Q: What does r²SCAN+SOC give for BaSrPt2Ge6 in Amm2 (-1.5% uniaxial strain along [001], other dimensions held)?
A: The DOS within ~0.2 eV of E_F is 0.307 states/eV per atom, the strain energy is 2.193 meV per atom and the uniaxial stress σ (positive in tension) is -2.276 GPa.

Task: estimate the PBEsol result for As3GaN4 in P3m1.
Answer: DOS within ~0.2 eV of E_F 0.158 states/eV per atom

Task: estimate the vdW-DF2 result for Rh3Zn in Pm-3m.
Answer: DOS within ~0.2 eV of E_F 1.338 states/eV per atom and ⟨v_F⟩ 2.953 10⁵ m/s

Task: estimate the LDA result for Cd₃Mg in Pm3̄m.
Answer: DOS within ~0.2 eV of E_F 0.354 states/eV per atom and ⟨v_F⟩ 12.37 10⁵ m/s

Task: estimate the LDA result for Ti2RhN in R-3m.
Answer: DOS within ~0.2 eV of E_F 0.821 states/eV per atom and ⟨v_F⟩ 2.936 10⁵ m/s

Task: estimate the PBEsol result for Ga₂Mg in P6/mmm.
Answer: DOS within ~0.2 eV of E_F 0.306 states/eV per atom, ⟨v_F⟩ 12.96 10⁵ m/s, G_H 11.66 GPa, Young's modulus (Voigt–Reuss–Hill average) 32.71 GPa, stiffness matrix element C11 75.99 GPa and stiffness matrix element C12 57.69 GPa

Task: estimate the optB88-vdW result for CdPb₂SeTe₂ in Imm2.
Answer: DOS within ~0.2 eV of E_F 0.097 states/eV per atom

Q: What does BLYP give for YAl in Pm-3m?
A: The DOS within ~0.2 eV of E_F is 0.418 states/eV per atom, the ⟨v_F⟩ is 5.299 10⁵ m/s, the isotropically averaged Drude plasma energy is 3.751 eV and the product of resistivity and electron mean free path, averaged over directions is 21.35 10⁻¹⁶ Ω m².